When the Mg-Ag-Au compound MgAg3Au2 (Cmmm) is calculated with r2SCAN, the C44 is 42.7 GPa, the C55 is 42.5 GPa and the C66 is 49.4 GPa.
When C4H16Mn2N2O14P2 (P21/c) is calculated with r2SCAN+U+rVV10, the C46 is -6.9 GPa.
When TaNbIr2Ge2 (Pm) is calculated with r2SCAN, the C44 is 104 GPa, the C55 is 104 GPa, the C66 is 62.7 GPa, the C15 is 0.0 GPa, the C25 is 0.0 GPa and the C35 is 0.0 GPa.
We ran r2SCAN+rVV10 on C6H10Cu4I4N8S2 (P-1) and found that its C11 is 50.9 GPa, its C12 is 10.0 GPa, its C13 is 12.7 GPa, its C22 is 18.3 GPa, its C23 is 13.5 GPa and its C33 is 26.2 GPa.
When the strontium nickel phosphide SrNi2P4 (Fddd) is calculated with r2SCAN, the C44 is 49.9 GPa, the C55 is 66.0 GPa and the C66 is 42.9 GPa.
When Cu3Ag (C2/m) is calculated with r2SCAN, the C46 is -8.2 GPa.
We ran r2SCAN+U on the manganese indium chromium oxide MnInCrO4 (Imma) and found that its C11 is 244 GPa, its C12 is 100 GPa, its C13 is 117 GPa, its C22 is 264 GPa, its C23 is 146 GPa and its C33 is 227 GPa.
We ran r2SCAN on the calcium nickel arsenide CaNi4As2 (P42/mnm) and found that its C11 is 197 GPa, its C12 is 99.7 GPa, its C13 is 114 GPa, its C33 is 233 GPa, its C44 is 80.0 GPa and its C66 is 77.3 GPa.